Compound & Space group & Case & Theory & Remark & DFT-RPBE energy of side-by-side N2 dissociation products [eV] \\
\hline
Ru2Ir2PtB5(101) & Imm2, no. 44 & - & RPBE & on the B side of (101), next to B and Ru & 1.28 \\
Hf3SnN2 & P63/mmc & (10-10) surface & RPBE & on (10−10), next to Hf & -0.55 \\
Th2Zr3Si4(110) & P41212, no. 92 & - & RPBE & on (110), next to Si, Th and Zr & -3.01 \\
La3Mn4Sn4(011) & Immm, no. 71 & - & RPBE & on (011), next to La, Mn and Sn & 0.55 \\
MgGeAs2(110) & I-42d, no. 122 & - & RPBE & on (110), next to As, Ge and Mg & 1.56 \\
LaCu2Ge2(103) & I4/mmm, no. 139 & - & RPBE & on (103), next to Cu, Ge and La & 1.32 \\